First-principles data

## V2N (space group P-31m, #162), germanium impurity atoms dissolved, chemical-potential range limited by precipitation of the pure elements or by vacancies forming spontaneously, without other compounds as competing phases
r2SCAN results
remark: not checked against measurements
equilibrium activation energy of diffusion as an interstitial, from its most stable site (V-rich): 3.87 eV
equilibrium activation energy of diffusion as an interstitial, from its most stable site (N-rich): 4.90 eV

## α-quartz GeO2, germanium–oxygen divacancy, charge -2, atom: Ge with 4 O at 1.68 to 1.81 Å, 3.0 Å from the defect
HSE06 ΔSCF on r2SCAN geometries results
remark: such values missed their lab check; an unsure alignment
core-level Ge 2p binding-energy shift (relative to the perfect crystal): -2.06 eV

## amorphous WO3, reaction W-O + H2O → W-OH + H-O of one molecule with one W-O bond, at one 1.76 Å bond picked for a low transition state, with the attacked W bonded to 5 O, and the leaving O to 2 W at an angle of 126° to the bond
r2SCAN+rVV10 results
remark: not checked against measurements; a learned potential made the glass; other bonds change too; its cells are open ones, with large voids; the search is unsure in glasses with a metal
energy of the molecule beside the bond before it reacts (relative to the free gas and the empty glass): -0.79 eV

## S transport along the coincidence interface of Cu(111) with Ru(0001), surface cell ratio 13:12, misorientation 16.1°, Ru strain ε1 = -2.7%, ε2 = -2.7%
r2SCAN results
remark: this method missed its lab check; an idealized interface
energy of the substitutional S above the most stable state of S there: 0.00 eV
energy of the pair of substitutional S and a vacancy on Cu sites above the most stable state of S there: 0.12 eV
energy of the S interstitial or interstitialcy above the most stable state of S there: 0.58 eV

## a-InGaZnO (In:Ga:Zn = 4:1:1), In atom (bonded to 5 O; 2.65 Å from the defect) at an O vacancy (charge 0; the missing O was bonded to 4 In; nearest metals In at 2.0 Å, In at 2.1 Å, In at 2.5 Å, In at 2.7 Å and Ga at 3.4 Å)
r2SCAN results
remark: not checked against measurements; a learned potential made the glass; with the core hole its sign may differ
initial-state In 1s binding-energy shift (relative to its element's mean in the defect-free film): 0.07 eV
initial-state In 1s binding-energy shift (relative to the same atom without the defect): 0.27 eV

## KTaO3 (space group Pm-3m), cubic perovskite structure, in tension along [111], other stresses relaxed
RPBE results
remark: past the first instability in r2SCAN
true tensile stress (at 15% tensile strain): 32.4 GPa
true tensile stress (at 17.5% tensile strain): 36.9 GPa
true tensile stress (at 20% tensile strain): 41.1 GPa
true tensile stress (at 22.5% tensile strain): 45.0 GPa
true tensile stress (at 25% tensile strain): 48.6 GPa
true tensile stress (at 27.5% tensile strain): 51.8 GPa

## amorphous Ga-Zn oxide (Ga:Zn = 1:2), O atom (bonded to 1 Ga and 2 Zn; to 1 Ga and 3 Zn without the defect; 1.42 Å from the defect) at interstitial H (charge -1; as a hydroxyl; nearest metals Zn at 2.2 Å, Zn at 2.4 Å, Zn at 2.4 Å, Zn at 2.5 Å and Zn at 2.6 Å)
LAK on r2SCAN geometries results
remark: such values missed their lab check; a learned potential made the glass; metals trap two of the electrons, and in HSE06 such forms are almost never as stable as charge +1; includes a lasting rearrangement of the glass; the sign means little, as η is near 1
quadrupole coupling C_Q of ¹⁷O: -3.52 MHz

## bare (0001)-oriented cobalt surface, ordered monolayer of the thiol C12H10S (R-SH → RS* + ½ H2, R = biphenyl-4-yl), 3.17 × 10¹⁴ molecules/cm², 1 per cell
rev-vdW-DF2 results
mean number of bonds to the surface: 3 per molecule
mean bond length from the molecule's S to the surface's Co: 2.29 Å

## [TiO(C4H6O5)(H2O)4]2+ cation in aqueous media, distorted octahedral, singlet, ligand bound by 1 carboxyl O, protonated at alcohol O and carboxyl O ×2; ligand, in any protonation state: L-malate
ωB97M-V/SMD//B3LYP-D4 with no outer waters results
intrinsic atomic orbital charge on Ti: 1.45 e
intrinsic atomic orbital charge on the L-malate ligand: 0.28 e
mean intrinsic atomic orbital charge per water ligand: 0.20 e
intrinsic atomic orbital charge on the oxo ligand: -0.54 e
intrinsic atomic orbital charge on the most positive H: 0.456 e

## wurtzite AlN, Ir on the Al site, charge +1, spin 1/2, about C1 symmetry, nucleus: Ir with 4 N at 1.97 to 2.06 Å, part of the defect and with the most spin
HSE06 results
remark: transition-metal guests' couplings missed their lab check; the orbital term is left out, and may be large; the isotropic part lacks core polarization; in a test radical the isotropic part was over 25% off the all-electron value
axial ¹⁹³Ir hyperfine coupling b (A∥ = a + 2b): 24.6 MHz

## diamond-cubic Ge (space group Fd-3m), In on Ge's site next to interstitial F, at the measured lattice, charge 0, C1 but nearly Cs symmetry, local vibrational mode: the 2nd highest of 2
r2SCAN results
remark: the cell may be too small
harmonic wavenumber: 308 cm-1
harmonic wavenumber (64-site cell, one k-point): 310 cm-1

## gas-phase dissociative ionization e⁻ + LaPhCl2 → LaCl2 + Ph⁺ + 2 e⁻
ωB97M-V//ωB97X-D3(BJ) results
remark: not checked against measurements
thermochemical threshold energy at 0 K: 11.56 eV

## gaseous Hf(NH2), name: amidohafnium
binary-encounter-Bethe (BEB) theory on G0W0 levels//ωB97X-D3(BJ) results
remark: not checked against measurements
total electron-impact ionization cross section at 8 eV: 1.18 Å²
total electron-impact ionization cross section at 10 eV: 2.62 Å²
total electron-impact ionization cross section at 12 eV: 3.96 Å²
total electron-impact ionization cross section at 15 eV: 5.56 Å²
total electron-impact ionization cross section at 20 eV: 7.48 Å²
total electron-impact ionization cross section at 30 eV: 9.36 Å²

## interstitial H in amorphous In-Si oxide (In:Si = 14:1), charge -1, as a hydroxyl whose O is bonded to In at 2.20 Å, In at 2.25 Å, In at 2.29 Å, with the next O 1.84 Å from H
r2SCAN results
remark: a learned potential made the glass; this method's wavenumbers just missed their lab check
harmonic O-H stretch wavenumber: 3508 cm-1
O-H bond length: 0.976 Å
Bader charge of H: 0.58 e

## one vanadium atom on an unsupported 1H-phase MoTe2 monolayer with one tellurium vacancy on the upper side, saddle-point geometry for through-sheet diffusion
r2SCAN+rVV10 results
remark: the top is a crossing of two electronic states
deformation energy of the sheet: 0.99 eV

## vitreous Nb2O5, reaction Nb-O + HCl → Nb-Cl + H-O of one molecule with one Nb-O bond, single reaction site picked for a low TS: breaking bond 2.09 Å, first shell of attacked Nb 5 O, first shell of leaving O 2 Nb, angle at leaving atom 127°
r2SCAN+rVV10 results
remark: a learned potential made the glass; other bonds change too; the molecule falls apart with no barrier; the attacked bond doesn't fully break
zero-point correction to the reaction energy (from the free gas and the empty glass): 0.15 eV

## nitrided SiO2 on Si0.75Ge0.25(110) with the in-plane lattice constant of Si, N dangling bond (backed by two Si) (charge 0; spin moment 1 μB; 0.2 Å into the Si0.75Ge0.25 from the interface; nearest its centre are N at 0.0 Å, Si at 1.7 Å and Si at 1.7 Å) in a stack
PBEsol on HSE06 geometries results
remark: atoms' shifts narrowly missed their lab check; one small model of the interface; the defect has rebonded away from its first site
initial-state Si 2p binding-energy shift caused by the defect (one atom 3.9 Å from the defect's centre): -0.09 eV
initial-state O 1s binding-energy shift caused by the defect (one atom 3.9 Å from the defect's centre): -0.31 eV
initial-state Ge 2p binding-energy shift caused by the defect (one atom 4.0 Å from the defect's centre): 0.01 eV
initial-state Si 2p binding-energy shift caused by the defect (one atom 4.0 Å from the defect's centre): 0.08 eV

## amorphous In-Ga mixed oxide with a molar In-to-Ga ratio of 1:5, O atom (bonded to 3 Ga; 3.31 Å from the defect) at interstitial H (charge +1; as a hydroxyl; nearest metals Ga at 2.5 Å, Ga at 2.6 Å, In at 2.7 Å, Ga at 3.2 Å and Ga at 3.4 Å)
LAK on r2SCAN geometries results
remark: such values missed their lab check; a learned potential made the glass; includes a lasting rearrangement of the glass
quadrupole coupling C_Q of ¹⁷O: 6.17 MHz

## TiB2 (space group P6/mmm, #191), F bound to the B vacancy, F coordination: 3 Ti + 4 B
r2SCAN results
shortest F-Ti distance: 1.95 Å
shortest F-B distance: 2.22 Å
distance of F from the nearest ideal B site (a vacated one): 1.00 Å

## pristine monoclinic HfO2(001), surface Hf atom (bonded to 4 O, and to 2 Cl of the adsorbate; 0.8 Å below the adsorbate-free surface's top heavy atom) beside intact adsorbed ZrCl4, adsorbed at a surface density of 0.95 × 10¹⁴ per cm²
HSE06 ΔSCF on r2SCAN+rVV10 geometries results
remark: its lab check passed, but had no case like this; the surface is metastable, as it has a lower form; partly dissociated, with a bond stretched by over 18%; its calibration, in a metal, may not carry over; a bond of the surface opens; less sure for a transition metal in a compound
core-level Hf 4f7/2 binding energy (from the vacuum level of the adsorbate-free surface, calibrated to one measured line): 22.41 eV

## AbA–BcB stacking of bilayer MoSSe with its Se-Mo-S sheets in Se-to-Se contact, layers pressed together at 4 GPa, registry given from bottom to top, anions as capital letters
rev-vdW-DF2 with spin-orbit coupling results
remark: not checked against measurements
splitting of the top two valence bands at K: 102 meV
mean electrostatic potential at the upper layer's atoms minus the lower's: -73.4 mV

## amorphous In-Zn mixed oxide with a molar In-to-Zn ratio of 5:1, In atom (neighbours O at 2.10, 2.15, 2.16 and 2.23 Å; H at 1.86 Å; nearest metal Zn at 3.10 Å; 1.86 Å from the defect) at an O vacancy holding one H (charge 0; as H on metal; the missing O was bonded to 3 In; nearest metals In at 2.1 Å, In at 2.1 Å, In at 2.2 Å, In at 3.1 Å and Zn at 3.5 Å)
LAK on r2SCAN geometries results
remark: a learned potential made the glass; the structure isn't a minimum in HSE06; it may ionize in a larger cell; this form is never the stable one in HSE06
net s spin on the atom (in its PAW sphere): 0.007 electrons
net p spin on the atom (in its PAW sphere): 0.011 electrons
net d spin on the atom (in its PAW sphere): 0.002 electrons

## zinc-blende GaP, Cd on the Ga site neighboring a H interstitial defect, charge 0, atom: P with 3 Ga at 2.33 to 2.34 Å and 1 Cd at 2.44 Å, 2.4 Å from the defect
r2SCAN ΔSCF results
remark: such values missed their lab check, which had only other elements; one k-point can split like atoms by about 0.3 eV
core-level P 2p binding-energy shift (relative to the perfect crystal): -0.32 eV
initial-state part of the P 2p shift (relative to the perfect crystal): -0.33 eV
final-state (screening) part of the P 2p shift (relative to the perfect crystal): 0.01 eV

## Ta-doped cubic SrTiO3 (Pm-3m) with 6.25% of the Ti sites substituted (1.0×10²¹ cm⁻³), neutral dopants in a periodic supercell, undoped r2SCAN lattice parameters, without SOC
r2SCAN results
remark: not checked against measurements; forms that distort the whole host were lower
Fermi level above the conduction band edge (undoped host with as many electrons in rigid bands): 0.151 eV
density of states at the Fermi level (undoped host with as many electrons in rigid bands): 1.3e+22 per eV per cm³